Calculated properties

[PBEsol] In3 P2 Sb1 (Imm2, no. 44), (010) facet, 12.9 Å thick layer: ionisation energy = 4.62 eV